Calculated properties

Task: estimate the transition-state theory on HSE06-D3(BJ)//r2SCAN+rVV10 result for the reaction O-[C4H12NSi]* + WF6 → O-WF5* + [C4H12NSi]F at a full inhibitor layer of bis(dimethylamino)dimethylsilane (bound by SiMe2(NMe2)2 + H* → SiC4H12N* + C2H7N; 1.8 per nm²) on a-Al2O3 slab with 7.2 surface OH per nm² (1.11 nm² cell, gas at 10 Pa) (remark: not checked against measurements; an unconfirmed saddle; one patch of a glass that a learned potential made; the slab has a lower form; with estimated vibrations).
Answer: log10 of the net rate per site in s⁻¹, ignoring competing reactions (250 °C) -11.1, log10 of the net rate per site in s⁻¹, ignoring competing reactions (400 °C) -8.6 and log10 of the net rate per site in s⁻¹, ignoring competing reactions (550 °C) -7.0

Q: What does transition-state theory on HSE06-D3(BJ)//r2SCAN+rVV10 give for the reaction O-H* + NbF5 → O-NbF4* + HF (first ligand exchange) on OH-terminated α-cristobalite SiO2(101) with 4.9 OH nm⁻² as single silanols (1.63 nm² cell) (remark: r2SCAN+rVV10 missed its lab check on barriers; the products lie above the transition state)?
A: The log10 of the rate of crossing the barrier in s⁻¹ (from the gas at 1 Torr, per free site, 300 °C) is 4.2, the log10 of the rate of crossing the barrier in s⁻¹ (from the gas at 1 Torr, per free site, 400 °C) is 3.6, the log10 of the rate constant of crossing the barrier in s⁻¹ (from the adsorbed state, 100 °C) is 3.3, the log10 of the rate constant of crossing the barrier in s⁻¹ (from the adsorbed state, 200 °C) is 5.1, the log10 of the rate constant of crossing the barrier in s⁻¹ (from the adsorbed state, 300 °C) is 6.3 and the log10 of the rate constant of crossing the barrier in s⁻¹ (from the adsorbed state, 400 °C) is 7.1.

Q: What does LAK on r2SCAN geometries give for an In atom (bonded to 6 O; 3.38 Å from the defect) at interstitial H (charge -1; as H on metal; nearest metals Ga at 1.6 Å, In at 2.0 Å, Ga at 2.9 Å, Ga at 3.1 Å and Ga at 3.1 Å) in low-density amorphous structure of InGaZnO4 at 5.24 grams per cubic centimetre (remark: such values missed their lab check, which had only other elements; a learned potential made the glass; usually not the lowest form at this charge)?
A: The quadrupole coupling C_Q of ¹¹⁵In is -245 MHz.

Task: estimate the r2SCAN+rVV10 result for AlN (wurtzite), Sc content 33.3% of cation sites ((0001) film at +3% biaxial strain, one quasi-random Al32Sc16N48 cell, single domain) (remark: not checked against measurements; functionals disagree widely).
Answer: piezoelectric constant e33 3.72 C/m²